Crystal; Symmetry; Case; Functional; Remark; Result
rock salt TiN; Fm-3m; point defect Ni(Ti); RPBE; not checked against measurements; "relaxation volume ΔV_rel 1.2 Å3; dE_f/dε for biaxial strain in the (001) plane, tension positive -30 meV/%; strain coefficient of the formation energy for uniaxial stress along [100], tension positive -12 meV/%"
Ir; Fm-3m; point defect B(i), energetically preferred site, B with 6 neighboring Ir; r²SCAN; rough, from a coarse k-mesh; relaxation volume ΔV_rel 9.2 Å3